Task: estimate the r2SCAN+rVV10 result for ordered CdTe0.5S0.5(10-10) surface (P3m1).
Answer: surface energy 0.35 J/m²

Q: What does DFT-r2SCAN give for IrPt3Si2(10-12) surface (P-62m) (remark: perhaps lowered by a distortion)?
A: The surface energy is 1.63 J/m².

Task: estimate the r2SCAN+rVV10 result for La3Pt3Bi4(211) surface (I-43d).
Answer: surface energy 1.01 J/m²

Q: What does DFT-r2SCAN give for Cu2ZnGeO4(112) surface (I-42d) (remark: may be polar)?
A: The surface energy is 0.81 J/m².

Task: estimate the DFT-r2SCAN result for wurtzite MgSe(11-20) surface.
Answer: surface energy 0.51 J/m²

Q: What does DFT-r2SCAN give for the (110) surface of TiTaFeCoAs2 (P21/m)?
A: The surface energy is 1.68 J/m².

Task: estimate the DFT-r2SCAN result for Mg13InTe7Se7(10-14) surface (R3).
Answer: surface energy 0.52 J/m²

Task: estimate the DFT-r2SCAN result for Mg3Ta4O12F2(110) surface (C2/c).
Answer: surface energy 1.20 J/m²